DFT results

- monoclinic Mn(HCO3)2 in C2/c, element: H: r2SCAN+U+rVV10 principal EFG component Vzz at H 2.51 10²¹ V/m², hydrogen quadrupole asymmetry parameter 0.17, ²H QCC 0.174 MHz, ν_+(²H NQR) 0.138 MHz